Computed values

| Crystal | Symmetry | Case | Theory | Result |
|---|---|---|---|---|
| ordered AgGaS0.5Se1.5 | C2 | biaxially strained by +1.6% in the (001) plane | SevenNet-0 (machine-learned potential) | energy relative to the unstrained structure 2.334 meV/atom; avg. in-plane stress (+ = tension) 0.950 GPa |
| BaAg2TiF8 | P2/m | ε_biax = +1.5% in the (100) plane, all other strains zero | DFT-PBEsol | energy relative to the unstrained structure 2.351 meV/atom; avg. in-plane stress (+ = tension) 1.631 GPa |
| Cs2Li3At5 | C2/m | +1.2% biaxial strain in the (100) plane | DFT (r2SCAN) | energy relative to the unstrained structure 0.533 meV/atom; avg. in-plane stress (+ = tension) 0.165 GPa |
| ordered AlP0.25As0.25Sb0.5 | R3m | +1.2% shear, axes [1-100] and [11-20] | SOGGA11 | energy relative to the unstrained structure 0.323 meV/atom; shear stress τ 0.377 GPa |